| formula | symmetry | functional | result | experimental value |
|---|---|---|---|---|
| BiLiSi2O6 | C2/c | r2SCAN | density 4.74 g/cm³; energy above competing phases 67 meV/atom; cohesive energy 5.47 eV/atom | - |
| MoSc15C8 | P3m1 | r2SCAN | density 3.43 g/cm³; energy above competing phases 51 meV/atom; cohesive energy 5.80 eV/atom; states at Fermi level 0.33 per eV per atom | - |
| GaInAg2O4 | P-3m1 | r2SCAN | density 7.23 g/cm³; energy above competing phases 49 meV/atom; cohesive energy 4.08 eV/atom | - |
| lutetium molybdate | Pbcn | r2SCAN | density 4.06 g/cm³; energy above competing phases -17 meV/atom; cohesive energy 6.21 eV/atom | - |
| CdSmCsTe3 | Cmcm | r²SCAN+rVV10 | density 5.69 g/cm³; energy above competing phases -23 meV/atom | density = 5.689 g/cm³ (orthorhombic, calculated from X-ray cell) |
| 2H-molybdenum sulfide selenide | P6_3mc | optB86b-vdW | density 5.99 g/cm³; energy above competing phases 5 meV/atom | - |
| Ta2Mn3Ru | P63/mmc | r2SCAN | density 12.15 g/cm³; energy above competing phases 21 meV/atom; cohesive energy 5.50 eV/atom; states at Fermi level 0.74 per eV per atom | - |
| Al5Pt3Sr2 | Ibam | r2SCAN | density 7.51 g/cm³; energy above competing phases 59 meV/atom; cohesive energy 4.76 eV/atom; states at Fermi level 0.38 per eV per atom | - |
| 2H-VSe2 | P63/mmc | r²SCAN+rVV10 | density 5.64 g/cm³; energy above competing phases 6 meV/atom; cohesive energy 4.30 eV/atom | - |
| InPd4Sc3 | Im-3m | r2SCAN | density 7.93 g/cm³; energy above competing phases 60 meV/atom; cohesive energy 4.70 eV/atom; states at Fermi level 0.61 per eV per atom | - |
| Tb2PbSe4 | P2/m | r²SCAN+rVV10 | density 6.73 g/cm³; energy above competing phases 40 meV/atom | - |
| Hf2LaF11 | Ibam | r2SCAN | density 5.37 g/cm³; energy above competing phases 8 meV/atom; cohesive energy 6.07 eV/atom | - |
| La3Sb2S | Fddd | r²SCAN+rVV10 | density 6.08 g/cm³; energy above competing phases 32 meV/atom; cohesive energy 5.36 eV/atom; states at Fermi level 0.34 per eV per atom | - |
| BiZr4Te3 | P-6m2 | r²SCAN+rVV10 | density 8.11 g/cm³; energy above competing phases 37 meV/atom; cohesive energy 5.14 eV/atom; states at Fermi level 0.52 per eV per atom | - |
| In31PdS32 | Cm | r2SCAN | density 5.04 g/cm³; energy above competing phases 47 meV/atom; cohesive energy 3.37 eV/atom | - |
| Ga3PtHg8Cu4S16 | I-4 | r2SCAN | density 6.54 g/cm³; energy above competing phases 70 meV/atom; cohesive energy 2.90 eV/atom | - |
| Zn5Ca | P6/mmm | r²SCAN+rVV10 | density 6.06 g/cm³; cohesive energy 2.03 eV/atom; states at Fermi level 0.303 per eV per atom | - |
| ReSb7As24Te48 | Cm | r²SCAN+rVV10 | density 6.00 g/cm³; energy above competing phases 45 meV/atom; cohesive energy 2.76 eV/atom | - |
| CuAsTe | Pnma | r2SCAN | density 5.96 g/cm³; energy above competing phases -5 meV/atom; cohesive energy 3.08 eV/atom; states at Fermi level 0.18 per eV per atom | - |
| Cu5Er4K3Te10 | Pmn2_1 | r²SCAN+rVV10 | density 6.44 g/cm³; energy above competing phases 12 meV/atom | - |
| boron disulfide | P2_1/c | r²SCAN+rVV10 | density 2.04 g/cm³; energy above competing phases -49 meV/atom; cohesive energy 4.58 eV/atom | BS2 (phase not stated): density = 1.96 g/cm³ |
| CaLaFeWO6 | P1 | r²SCAN+U | density 6.84 g/cm³; energy above competing phases 51 meV/atom | - |
| Pd2YP2 | I4/mmm | LDA | density 7.70 g/cm³; energy above competing phases 10 meV/atom; states at Fermi level 0.25 per eV per atom | - |
| magnesium sesquicarbide | C2/m | r2SCAN | density 2.59 g/cm³; energy above competing phases 112 meV/atom; cohesive energy 5.14 eV/atom | density = 2.58 g/cm³ (β, monoclinic) |